[LAK on r²SCAN geometries] amorphous InGaZnO₄, O atom (bonded to 2 In and 2 Zn; 2.95 Å from the defect) at interstitial H (charge -1; as a hydroxyl; nearest metals Zn at 2.4 Å, Ga at 2.4 Å, Zn at 2.7 Å, In at 3.1 Å and In at 3.3 Å) (remark: such values missed their lab check; a learned potential made the glass; metals trap two of the electrons, and in HSE06 such forms are almost never as stable as charge +1; includes a lasting rearrangement of the glass): electric quadrupole coupling constant C_Q of the O-17 nucleus = -2.65 MHz